At the DD-PBE0 on HSE06 geometries level, substitutional rhenium on the silicon site in 4H-SiC (P6_3mc) (4H polytype, charge +2, spin 1/2, on the quasi-cubic site of Si, about C1 symmetry, nucleus: Re with 4 C at 1.94 to 1.95 Å, part of the defect and with the most spin) shows an integrated spin magnetization in the atom's Voronoi volume of 0.674 electrons.

According to r²SCAN on HSE06 geometries, interstitial tantalum in α-Al2O3 (charge +2, spin 1/2, about Ci symmetry, nucleus: Ta with 6 O at 2.08 to 2.11 Å and 2 Al at 2.33 Å, part of the defect and with the most spin) (remark: this charge is never the stable one) has an integrated spin magnetization in the atom's Voronoi volume of 0.677 electrons.

According to PBEsol on HSE06 geometries, the titanium-oxygen pair (Ti_Hf–O_i) in monoclinic HfO2 (P2_1/c) (charge +1, spin 1/2, about C1 symmetry, nucleus: Hf with 8 O at 2.04 to 2.75 Å, 2.75 Å from the atom with the most spin) has an integrated spin magnetization in the atom's Voronoi volume of 0.001 electrons.

At the DD-PBE0 on HSE06 geometries level, the yttrium-vacancy pair (Y_Al–V_N) in AlN (charge 0, spin 1/2, about Cs symmetry, nucleus: Y with 4 N at 2.16 to 2.85 Å, part of the defect and with the most spin) shows an integrated spin magnetization in the atom's Voronoi volume of 0.245 electrons.

At the DFT-HSE06 level, the nitrogen-selenium pair (N_Si–Se_Si) in Si (charge 0, spin 1/2, about C3v symmetry, nucleus: Si with 3 Si at 2.33 to 2.35 Å and 1 Se at 2.42 Å, with the most spin, mean of 3 alike) (remark: the cell is far too small for this state; sensitive to the k-mesh) shows an integrated spin magnetization in the atom's Voronoi volume of 0.061 electrons, a s-projected spin magnetization within the atom's PAW sphere of 0.002 electrons, an integrated p spin density inside the atomic PAW sphere of 0.018 electrons and a d-orbital spin population in the atom's PAW sphere of 0.001 electrons.

According to PBEsol on HSE06 geometries, La on Zr's site next to Y on Hf's site in HfZrO4 (Pc) (polar orthorhombic phase, Hf and Zr in alternate (001) planes, charge -1, spin 1/2, about C1 symmetry, nucleus: Hf with 7 O at 2.01 to 2.34 Å, 2.06 Å from the atom with the most spin) (remark: this charge is never the stable one) has an integrated spin magnetization in the atom's Voronoi volume of -0.007 electrons.

According to PBEsol on HSE06 geometries, O on P's site next to Si on Ga's site in zinc-blende GaP (F-43m) (charge -1, spin 1/2, about C1 symmetry, nucleus: Ga with 3 P at 2.42 to 2.57 Å and 1 Ga at 2.81 Å, with the most spin) (remark: this charge is never the stable one) has an integrated spin magnetization in the atom's Voronoi volume of 0.144 electrons.

At the r²SCAN on HSE06 geometries level, the carbon-carbon pair (C_O–C_O) in m-ZrO2 (charge +1, spin 1/2, on the O site with 3 Zr at a mean 2.09 Å and the O site with 3 Zr at a mean 2.09 Å, about C1 symmetry, nucleus: C with 1 C at 1.29 Å and 3 Zr at 2.33 to 2.67 Å, part of the defect and with the most spin) shows an integrated spin magnetization in the atom's Voronoi volume of 0.234 electrons.

According to DD-PBE0 on HSE06 geometries, substitutional arsenic on the indium site in InP (charge +1, spin 1/2, about Td symmetry, nucleus: P with 1 As at 2.47 Å and 3 In at 2.60 Å, with the most spin, mean of 4 alike) has an integrated spin magnetization in the atom's Voronoi volume of 0.166 electrons.

According to r²SCAN on HSE06 geometries, the silicon-vacancy pair (Si_As–V_Ga) in GaAs (charge -1, spin 1/2, about Cs symmetry, nucleus: Si with 3 Ga at 2.40 Å, part of the defect, 4.15 Å from the atom with the most spin) (remark: this charge is never the stable one) has an integrated spin magnetization in the atom's Voronoi volume of -0.001 electrons.

At the DD-PBE0 on HSE06 geometries level, Sn on La's site in hexagonal La2O3 (P-3m1) (charge 0, spin 1/2, about C3v symmetry, nucleus: La with 7 O at 2.35 to 2.71 Å, 3.63 Å from the atom with the most spin, mean of 3 alike) (remark: this charge is never the stable one) shows an integrated spin magnetization in the atom's Voronoi volume of 0.003 electrons.